Simulation summary

Task: estimate the GGA-PBEsol result for orthorhombic Ti$_{4}$Zr$_{2}$GeAs$_{2}$ in No. 38 (biaxially strained by +2% in the (001) plane) (remark: doubtful: the average over energy may be far from the value at the Fermi level itself, and can even change the other way).
Answer: density of states within about 0.2 eV of the Fermi energy 0.491 states/eV per atom

Q: What does GGA-PBEsol give for tetragonal Pd$_{5}$Zr$_{3}$ in No. 123 (+2.25% uniaxial strain parallel to [110])?
A: The density of states within about 0.2 eV of the Fermi energy is 0.534 states/eV per atom, the E$_{strained}$ − E$_{unstrained}$ is 5.731 meV per atom and the uniaxial stress (tension positive) is 4.761 GPa.

Q: What does mBEEF give for hexagonal Al$_{3}$MnNiPtZr$_{3}$ in No. 174 (remark: doubtful)?
A: The density of states within about 0.2 eV of the Fermi energy is 0.604 states/eV per atom.

Q: What does LDA (VWN) give for cubic ScSi$_{2}$ (scandium disilicide) in No. 225?
A: The density of states within about 0.2 eV of the Fermi energy is 0.544 states/eV per atom and the Fermi velocity averaged over the Fermi surface is 6.994 10⁵ m/s.

Task: estimate the LAK result for tetragonal InTlCs$_{2}$Cl$_{6}$ in No. 123.
Answer: density of states within about 0.2 eV of the Fermi energy 0.133 states/eV per atom

Task: estimate the GGA-PBEsol result for cubic PdIrBa$_{2}$O$_{6}$ in No. 225 (remark: doubtful: the cells may be in different spin or electronic states, so their differences needn't come from the stated change).
Answer: density of states within about 0.2 eV of the Fermi energy 1.258 states/eV per atom

Q: What does r²SCAN give for cubic ZnPd$_{2}$Li in No. 225?
A: The density of states within about 0.2 eV of the Fermi energy is 0.166 states/eV per atom and the Fermi velocity averaged over the Fermi surface is 10.86 10⁵ m/s.

Q: What does LDA give for CuInSn6 in R-3 (-2.4% uniaxial strain along [1-100]) (remark: doubtful)?
A: The density of states within about 0.2 eV of the Fermi energy is 0.404 states/eV per atom and the E$_{strained}$ − E$_{unstrained}$ is 2.628 meV per atom.

Task: estimate the OFR2 result for cubic USi$_{3}$ (uranium trisilicide) in No. 221.
Answer: density of states within about 0.2 eV of the Fermi energy 0.741 states/eV per atom and Fermi velocity averaged over the Fermi surface 4.352 10⁵ m/s

Q: What does WC give for rhombohedral Co (cobalt) in No. 166?
A: The density of states within about 0.2 eV of the Fermi energy is 0.928 states/eV per atom, the Fermi velocity averaged over the Fermi surface is 3.398 10⁵ m/s, the spin polarisation near the Fermi level is -67.65 % and the max. atomic spin moment m$_{s}$ is 1.703 μ_B.
When Co (P63/mmc) is measured, the ordered moment is 1.72 μB (for Co, 0 K, neutron diffraction).

Task: estimate the GGA-PBEsol result for tetragonal Mn$_{2}$HfAs$_{2}$ in No. 139 (biaxially strained by -0.5% in the (110) plane).
Answer: density of states within about 0.2 eV of the Fermi energy 0.790 states/eV per atom, E$_{strained}$ − E$_{unstrained}$ 0.535 meV per atom and average in-plane normal stress (+ tensile, − compressive) -1.243 GPa

Q: What does LDA give for orthorhombic Ta$_{2}$HfC in No. 65 (+2% uniaxial strain parallel to [100])?
A: The density of states within about 0.2 eV of the Fermi energy is 0.526 states/eV per atom and the Fermi velocity averaged over the Fermi surface is 4.042 10⁵ m/s.

Q: What does GGA-PBEsol give for tetragonal Ag$_{4}$Au$_{3}$Si in No. 123 (at 9 gigapascals)?
A: The density of states within about 0.2 eV of the Fermi energy is 0.277 states/eV per atom.

Task: estimate the LDA+SOC result for tetragonal Ga$_{4}$MoVZr in No. 119.
Answer: density of states within about 0.2 eV of the Fermi energy 0.546 states/eV per atom

Task: estimate the HSE06 result for cubic ZnRu$_{2}$Mo in No. 225.
Answer: density of states within about 0.2 eV of the Fermi energy 0.113 states/eV per atom, Hill-averaged shear modulus G$_{H}$ 122.8 GPa, isotropic Young's modulus in the Voigt–Reuss–Hill (VRH) scheme 320.6 GPa, C$_{11}$ 417.2 GPa, C$_{12}$ 203.2 GPa and C$_{44}$ 134.6 GPa

Task: estimate the GGA-PBEsol result for orthorhombic CoB (cobalt monoboride) in No. 62 (biaxially strained by +1.5% in the (100) plane).
Answer: density of states within about 0.2 eV of the Fermi energy 0.186 states/eV per atom, E$_{strained}$ − E$_{unstrained}$ 5.401 meV per atom and average in-plane normal stress (+ tensile, − compressive) 7.782 GPa

Q: What does SCAN+rVV10 give for Ta2NbGa2 in P4/mbm?
A: The density of states within about 0.2 eV of the Fermi energy is 0.337 states/eV per atom.

Task: estimate the r²SCAN result for hexagonal MoC (molybdenum monocarbide) in No. 187 (at the lattice parameters of VC).
Answer: density of states within about 0.2 eV of the Fermi energy 0.183 states/eV per atom, Fermi velocity averaged over the Fermi surface 6.771 10⁵ m/s, Hill-averaged shear modulus G$_{H}$ 328.2 GPa, isotropic Young's modulus in the Voigt–Reuss–Hill (VRH) scheme 824.7 GPa, C$_{11}$ 883.1 GPa and C$_{12}$ 366.8 GPa

Q: What does r²SCAN give for trigonal AlCo$_{2}$Si$_{2}$ in No. 164 (biaxially strained by -2% in the (0001) plane)?
A: The density of states within about 0.2 eV of the Fermi energy is 0.262 states/eV per atom, the E$_{strained}$ − E$_{unstrained}$ is 12.39 meV per atom and the average in-plane normal stress (+ tensile, − compressive) is -8.391 GPa.

Q: What does GGA-PBEsol give for monoclinic Pd$_{3}$ZrGe$_{2}$Si$_{2}$ in No. 6 (at the lattice parameters of ZrCo$_{3}$Ge$_{2}$Si$_{2}$)?
A: The density of states within about 0.2 eV of the Fermi energy is 0.314 states/eV per atom, the Hill-averaged shear modulus G$_{H}$ is 42.09 GPa, the isotropic Young's modulus in the Voigt–Reuss–Hill (VRH) scheme is 119.8 GPa, the ν (Hill average) is 0.422, the longitudinal wave velocity of the polycrystalline aggregate is 5.761 km/s and the transverse wave speed c$_{T}$ in a polycrystalline solid is 2.110 km/s.

Q: What does HSEsol give for IrCo2Ni2Al5 in R3m?
A: The density of states within about 0.2 eV of the Fermi energy is 0.192 states/eV per atom, the spin polarisation near the Fermi level is 47.92 % and the max. atomic spin moment m$_{s}$ is 1.424 μ_B.

Task: estimate the r²SCAN result for trigonal PtSnHfTe$_{6}$ in No. 156.
Answer: density of states within about 0.2 eV of the Fermi energy 0.274 states/eV per atom

Task: estimate the SCAN result for trigonal Bi$_{2}$Pb$_{7}$ in No. 162.
Answer: density of states within about 0.2 eV of the Fermi energy 0.583 states/eV per atom

Task: estimate the r²SCAN result for rhombohedral LaLuAsBi in No. 160 (biaxially strained by +1.5% in the (0001) plane).
Answer: density of states within about 0.2 eV of the Fermi energy 0.109 states/eV per atom, E$_{strained}$ − E$_{unstrained}$ 3.998 meV per atom and average in-plane normal stress (+ tensile, − compressive) 1.524 GPa

Q: What does GGA-PBEsol give for RuCuAl in Imma (-0.5% uniaxial strain along [001])?
A: The density of states within about 0.2 eV of the Fermi energy is 0.830 states/eV per atom, the spin polarisation near the Fermi level is -16.48 %, the max. atomic spin moment m$_{s}$ is 0.464 μ_B, the E$_{strained}$ − E$_{unstrained}$ is 0.292 meV per atom and the uniaxial stress (tension positive) is -1.291 GPa.

Task: estimate the HSE06 result for SrIr2Si2 in I4/mmm (+3% uniaxial strain along [100], other dimensions held).
Answer: density of states within about 0.2 eV of the Fermi energy 0.199 states/eV per atom

Q: What does GGA-PBEsol give for TiPt2Al4 in R-3m (-0.75% biaxial strain in the (11-20) plane)?
A: The density of states within about 0.2 eV of the Fermi energy is 0.584 states/eV per atom, the spin polarisation near the Fermi level is 53.19 %, the max. atomic spin moment m$_{s}$ is 0.471 μ_B, the E$_{strained}$ − E$_{unstrained}$ is 1.551 meV per atom and the average in-plane normal stress (+ tensile, − compressive) is -2.051 GPa.

Task: estimate the vdW-DF3-opt1 result for rhombohedral Ga$_{2}$ZnCuZr$_{4}$ in No. 166.
Answer: density of states within about 0.2 eV of the Fermi energy 0.771 states/eV per atom

Q: What does optB88-vdW give for orthorhombic Pt$_{5}$Mo$_{3}$ in No. 25 (+3.6% uniaxial strain parallel to [100])?
A: The density of states within about 0.2 eV of the Fermi energy is 0.869 states/eV per atom.

Q: What does r²SCAN give for IrCo8 in I4/mmm?
A: The density of states within about 0.2 eV of the Fermi energy is 0.778 states/eV per atom, the spin polarisation near the Fermi level is -67.34 % and the max. atomic spin moment m$_{s}$ is 2.009 μ_B.

Q: What does LDA give for monoclinic FeP$_{2}$S$_{4}$ in No. 12?
A: The density of states within about 0.2 eV of the Fermi energy is 0.443 states/eV per atom.

Q: What does GGA-PBEsol give for LaCoPb in P4/nmm?
A: The density of states within about 0.2 eV of the Fermi energy is 0.983 states/eV per atom, the spin polarisation near the Fermi level is -10.35 %, the max. atomic spin moment m$_{s}$ is 0.888 μ_B, the element-resolved orbital moment for the most magnetic element is 0.091 μ_B, the Hill-averaged shear modulus G$_{H}$ is 19.37 GPa and the isotropic Young's modulus in the Voigt–Reuss–Hill (VRH) scheme is 52.74 GPa.